| crystal | symmetry | case | functional | remark | result |
|---|---|---|---|---|---|
| monoclinic HfO2 | - | Zr atom occupying a Hf lattice site (Zr(Hf)), neutral charge state | r2SCAN | - | smallest eigenvalue of the on-site force-constant matrix of Zr 22.9 eV/Å²; intermediate principal on-site spring constant k_mid of zirconium 24.7 eV/Å²; on-site force constant of Zr along the stiffest direction 24.9 eV/Å² |
| zinc-blende SiC | - | Zr atom occupying a C lattice site (Zr(C)), neutral, Zr relaxed off-center, resembling a vacancy-interstitial pair | HSE06 | from a small supercell, whose images affect the defect strongly | smallest eigenvalue of the on-site force-constant matrix of Zr 15.3 eV/Å²; intermediate principal on-site spring constant k_mid of zirconium 33.9 eV/Å²; on-site force constant of Zr along the stiffest direction 33.9 eV/Å² |
| monoclinic ZrO2 | - | - | r2SCAN | - | smallest eigenvalue of the on-site force-constant matrix of Zr 21.6 eV/Å²; intermediate principal on-site spring constant k_mid of zirconium 22.9 eV/Å²; on-site force constant of Zr along the stiffest direction 23.0 eV/Å² |
| zinc-blende BN | - | Zr atom occupying a B lattice site (Zr(B)), in the q = +1 charge state | r2SCAN | - | isotropic on-site force constant of Zr 41.6 eV/Å² |
| zinc-blende BP | F-43m | Zr atom occupying a B lattice site (Zr(B)), net charge +1, off-centre Zr in the optimised geometry | HSE06 | from a small supercell, whose images affect the defect strongly | smallest eigenvalue of the on-site force-constant matrix of Zr 11.1 eV/Å²; intermediate principal on-site spring constant k_mid of zirconium 30.0 eV/Å²; on-site force constant of Zr along the stiffest direction 30.0 eV/Å² |
| rock-salt MgO | - | Zr atom occupying a Mg lattice site (Zr(Mg)), in the q = +2 charge state | PBEsol | - | isotropic on-site force constant of Zr 26.7 eV/Å² |
| cubic diamond (C) | - | substitutional Zr (Zr(C)), neutral charge state | HSE06 | from a small supercell, whose images affect the defect strongly | smallest eigenvalue of the on-site force-constant matrix of Zr 25.7 eV/Å²; intermediate principal on-site spring constant k_mid of zirconium 65.8 eV/Å²; on-site force constant of Zr along the stiffest direction 65.8 eV/Å² |
| w-AlN | - | Zr atom occupying an Al lattice site (Zr(Al)), zero net charge, N↑ − N↓ = 1 | r2SCAN | the force constants are rough | smallest eigenvalue of the on-site force-constant matrix of Zr 14.2 eV/Å²; intermediate principal on-site spring constant k_mid of zirconium 15.8 eV/Å²; on-site force constant of Zr along the stiffest direction 24.0 eV/Å² |
| cubic InP | F-43m | Zr atom occupying an In lattice site (Zr(In)), in the q = +1 charge state | PBEsol | - | isotropic on-site force constant of Zr 12.7 eV/Å² |
| ZB InAs | - | Zr atom occupying an In lattice site (Zr(In)), in the q = +1 charge state | HSE06 | - | isotropic on-site force constant of Zr 11.8 eV/Å² |